* Ce-doped Pca21 ZrO2, 12.5% of cation sites, with (010)-layered dopants occupying adjacent cation planes in sequence, stress-free, Zr28Ce4O64 cell, single domain, axis 1 the long one and 3 along the polarization as counted from fluorite: DFT-LDA (remark: not checked against measurements) piezoelectric modulus e33 -1.81 C/m2, piezoelectric modulus e31 -0.50 C/m2, piezoelectric modulus e32 -1.32 C/m2, piezoelectric modulus e15 -0.05 C/m2, piezoelectric modulus e24 0.80 C/m2
* wurtzite AlN alloyed with Lu at 33.3% of the cation sites, (0001) film at -3% biaxial strain, one quasi-random Al32Lu16N48 cell, single domain: r2SCAN+rVV10 (remark: not checked against measurements) piezoelectric modulus e33 1.31 C/m2, piezoelectric modulus e31 -0.75 C/m2, piezoelectric modulus e15 -0.58 C/m2, substrate-clamped piezoelectric coefficient (e31,f) -1.35 C/m2
* AlN in the wurtzite structure with 25% Mg and 25% Zr cation substitution in the form of all-dopant cation columns along the c direction, stress-free, Al24Mg12Zr12N48 cell, single domain: DFT (PBEsol) (remark: not checked against measurements) piezoelectric modulus e33 2.99 C/m2, piezoelectric modulus e31 -0.85 C/m2, piezoelectric modulus e15 -0.23 C/m2, substrate-clamped piezoelectric coefficient (e31,f) -2.77 C/m2
* wurtzite AlN alloyed with Be and Si at 8.33% and 8.33% of the cation sites, respectively, stress-free, one quasi-random Al40Be4Si4N48 cell, single domain: HSE06 hybrid DFT (remark: not checked against measurements) piezoelectric modulus e33 1.44 C/m2, piezoelectric modulus e31 -0.56 C/m2, piezoelectric modulus e15 -0.26 C/m2, substrate-clamped piezoelectric coefficient (e31,f) -0.98 C/m2
* wurtzite Al0.67Sc0.33N with Zn on 18.8% of the cation sites and compensating vacancies on 6.25% of the N sites, stress-free, one quasi-random Al23Sc16Zn9N45 cell, single domain: r2SCAN meta-GGA (remark: not checked against measurements) piezoelectric modulus e33 2.33 C/m2, piezoelectric modulus e31 -0.50 C/m2, piezoelectric modulus e15 -0.16 C/m2, substrate-clamped piezoelectric coefficient (e31,f) -2.11 C/m2
* Al–Y co-doped polar o-phase Hf0.5Zr0.5O2 (Pca2_1) with Al on 3.12% and Y on 3.12% of cation sites, compensated by vacancies on 1.56% of O sites, stress-free, one quasi-random Hf15Zr15AlYO63 cell, single domain, axis 1 the long one and 3 along the polarization as counted from fluorite: HSE06 hybrid DFT (remark: not checked against measurements) piezoelectric modulus e33 -1.36 C/m2, piezoelectric modulus e31 -2.00 C/m2, piezoelectric modulus e32 -1.51 C/m2, piezoelectric modulus e15 -0.29 C/m2, piezoelectric modulus e24 0.64 C/m2
* ZrO2:La (Pca2₁, 12.5% cation-site substitution, 3.12% of O sites vacant for charge balance), stress-free, one quasi-random Zr28La4O62 cell, single domain, axis 1 the long one and 3 along the polarization as counted from fluorite: r2SCAN+rVV10 (remark: not checked against measurements; the polar phase is strongly distorted; functionals disagree widely) piezoelectric modulus e33 -0.50 C/m2
* Hf0.5Zr0.5O2:Sm (Pca2₁, 12.5% cation-site substitution, 3.12% of O sites vacant for charge balance), stress-free, one quasi-random Hf14Zr14Sm4O62 cell, single domain, axis 1 the long one and 3 along the polarization as counted from fluorite: HSE06 hybrid DFT (remark: not checked against measurements; the polar phase is strongly distorted; functionals disagree widely) piezoelectric modulus e33 0.10 C/m2
* polar orthorhombic HfO2 (space group 29) with a cation-site C fraction of 6.25%, stress-free, one quasi-random Hf30C2O64 cell, single domain, axis 1 the long one and 3 along the polarization as counted from fluorite: DFT-LDA (remark: not checked against measurements) piezoelectric modulus e33 -0.80 C/m2, piezoelectric modulus e31 -1.00 C/m2, piezoelectric modulus e32 -1.01 C/m2, piezoelectric modulus e15 -0.12 C/m2, piezoelectric modulus e24 0.56 C/m2
* Hf0.5Zr0.5O2:Y (Pca2₁, 6.25% cation-site substitution, 1.56% of O sites vacant for charge balance), (111) film at +2% biaxial strain, one quasi-random Hf15Zr15Y2O63 cell, single domain, axis 1 the long one and 3 along the polarization as counted from fluorite: DFT (PBEsol) (remark: not checked against measurements) piezoelectric modulus e33 -1.23 C/m2, piezoelectric modulus e31 -2.05 C/m2, piezoelectric modulus e32 -1.77 C/m2, piezoelectric modulus e15 -0.32 C/m2, piezoelectric modulus e24 0.76 C/m2
* wurtzite AlN alloyed with Lu at 8.33% of the cation sites, (0001) film at +1% biaxial strain, one quasi-random Al44Lu4N48 cell, single domain: DFT-LDA (remark: not checked against measurements) piezoelectric modulus e33 2.09 C/m2, piezoelectric modulus e31 -0.67 C/m2, piezoelectric modulus e15 -0.28 C/m2, substrate-clamped piezoelectric coefficient (e31,f) -1.54 C/m2
* wurtzite ZnO with Na on 4.17% of the cation sites and compensating vacancies on 2.08% of the O sites, stress-free, one quasi-random Zn46Na2O47 cell, single domain: DFT-LDA (remark: not checked against measurements) piezoelectric modulus e33 1.29 C/m2, piezoelectric modulus e31 -0.66 C/m2, piezoelectric modulus e15 -0.50 C/m2, substrate-clamped piezoelectric coefficient (e31,f) -1.36 C/m2